Calculated properties

Pb6Se5S (space group C2/m)
functional: r²SCAN+rVV10
calculated direct gap Eg^dir: 0.56 eV
calculated band gap including spin-orbit coupling: 0.00 eV

CmBr2 (space group P63/mmc)
functional: HSE06 hybrid DFT
calculated direct gap Eg^dir: 1.70 eV

Rb5Hf2F13 (space group C2/m)
functional: HSE06 hybrid DFT
calculated direct gap Eg^dir: 8.42 eV
calculated band gap including spin-orbit coupling: 8.38 eV
calculated direct band gap with SOC: 8.42 eV

LiPaCl6 (space group C2/m)
functional: HSE06 hybrid DFT
calculated direct gap Eg^dir: 4.10 eV
calculated band gap including spin-orbit coupling: 3.92 eV
calculated direct band gap with SOC: 3.94 eV

C14H26N4O10 (space group P-1)
functional: HSE06 hybrid DFT
calculated direct gap Eg^dir: 4.41 eV
calculated band gap including spin-orbit coupling: 4.39 eV

LiPr(CO3)2 (space group C2/c)
functional: r2SCAN meta-GGA
remark: 4f levels left out
calculated direct gap Eg^dir: 5.70 eV

GeF2 (space group P212121)
functional: HSE06 hybrid DFT
calculated direct gap Eg^dir: 5.56 eV
calculated band gap including spin-orbit coupling: 5.15 eV

Tl3POS3 (space group P63)
functional: HSE06 hybrid DFT
calculated direct gap Eg^dir: 2.92 eV
calculated band gap including spin-orbit coupling: 2.40 eV
calculated direct band gap with SOC: 2.75 eV

C27H29NO6S (space group P1)
functional: HSE06 hybrid DFT
calculated direct gap Eg^dir: 4.42 eV
calculated band gap including spin-orbit coupling: 4.39 eV

Cs2PaU2S6 (space group C2/m)
functional: HSE06 hybrid DFT
calculated direct gap Eg^dir: 0.85 eV

LaPtO3 (space group C2/m)
functional: HSE06 hybrid DFT
calculated direct gap Eg^dir: 2.47 eV
calculated band gap including spin-orbit coupling: 2.50 eV
calculated direct band gap with SOC: 2.50 eV

Ba20PtRu11O48 (space group Pm)
functional: HSE06 hybrid DFT
calculated direct gap Eg^dir: 1.88 eV

BaCaVF6 (space group P-31c)
functional: r²SCAN+U
calculated direct gap Eg^dir: 2.30 eV

NiSn2F6 (space group C2/c)
functional: HSE06 hybrid DFT
calculated direct gap Eg^dir: 4.41 eV
calculated band gap including spin-orbit coupling: 4.31 eV

RbFeMo2O8 (space group P-3m1)
functional: HSE06 hybrid DFT
calculated direct gap Eg^dir: 3.89 eV

Kurrol's salt (NaPO3) (space group P21/c)
functional: r2SCAN meta-GGA
calculated direct gap Eg^dir: 5.91 eV

Sr3OsN3 (space group P63/m)
functional: HSE06 hybrid DFT
calculated direct gap Eg^dir: 0.34 eV

C10H5F4MnO2 (space group P-1)
functional: HSE06 hybrid DFT
calculated direct gap Eg^dir: 4.76 eV
calculated band gap including spin-orbit coupling: 4.76 eV

C7H2Ag2O6 (space group C2/c)
functional: HSE06 hybrid DFT
calculated direct gap Eg^dir: 3.22 eV
calculated band gap including spin-orbit coupling: 3.05 eV

CsPuBr6 (space group R-3m)
functional: r²SCAN+rVV10
calculated direct gap Eg^dir: 0.39 eV
calculated band gap including spin-orbit coupling: 0.57 eV

PuCl6 (space group R-3)
functional: HSE06 hybrid DFT
calculated direct gap Eg^dir: 1.74 eV

Mg7Si8O22(O2) (space group C2/m)
functional: r2SCAN meta-GGA
calculated direct gap Eg^dir: 4.02 eV

SrMn4O8 (space group C2/m)
functional: HSE06 hybrid DFT
calculated direct gap Eg^dir: 3.06 eV

Tl3La2USe6 (space group C2/m)
functional: HSE06 hybrid DFT
calculated direct gap Eg^dir: 1.61 eV